First-principles data

* CaBePu2N4 in Cmcm: r2SCAN calculated E_gap with SO coupling 0.00 eV
* Ta4NbRu3 in P4/mmm: r2SCAN calculated E_gap with SO coupling 0.00 eV
* Mo3Mn8Ir in P3m1: r2SCAN calculated E_gap with SO coupling 0.00 eV
* SrAu2P in I-4m2: r2SCAN calculated E_gap with SO coupling 0.00 eV
* Hg6As2IBr2 in P-1: r2SCAN+rVV10 calculated E_gap with SO coupling 0.00 eV
* YScOsO6 in P-31c: r2SCAN calculated E_gap with SO coupling 0.00 eV
* Zr2CoNiSb2 in I-42d: HSE06 calculated E_gap with SO coupling 0.00 eV
* Ti10CSb6 in P-31m: r2SCAN calculated E_gap with SO coupling 0.00 eV
* Hf2Pd9Ag in P4/mmm: r2SCAN calculated E_gap with SO coupling 0.00 eV
* ThAl2 in P6/mmm: r2SCAN calculated E_gap with SO coupling 0.00 eV
* La4Bi3As in Cmmm: HSE06 calculated E_gap with SO coupling 0.00 eV
* Pt5GaBi in P4/mmm: HSE06 calculated E_gap with SO coupling 0.00 eV
* LaThN2 in R-3m: r2SCAN calculated E_gap with SO coupling 0.00 eV
* Sr2InBi5 in I4/mmm: r2SCAN+rVV10 calculated E_gap with SO coupling 0.00 eV
* Ca4HfNb3N8 in R-3m: r2SCAN calculated E_gap with SO coupling 0.00 eV
* Ba3WN3 in P63/m: HSE06 calculated E_gap with SO coupling 0.00 eV
* LaIr2GeP in P4/nmm: r2SCAN calculated E_gap with SO coupling 0.00 eV
* CaTi4Te8 in R-3m: r2SCAN+rVV10 calculated E_gap with SO coupling 0.00 eV
* CaMgBi in I4/mmm: HSE06 calculated E_gap with SO coupling 0.00 eV
* Hf4CoPd in P4/mcc: r2SCAN calculated E_gap with SO coupling 0.00 eV
* NbPt9Cu2 in P4/mmm: r2SCAN calculated E_gap with SO coupling 0.00 eV
* Y4IrGe8 in Pmm2: r2SCAN calculated E_gap with SO coupling 0.00 eV
* 6H-Ba3InIr2O9: r2SCAN calculated E_gap with SO coupling 0.00 eV
* Ca2NiSbO6 in P21/m: r2SCAN+U calculated E_gap with SO coupling 0.00 eV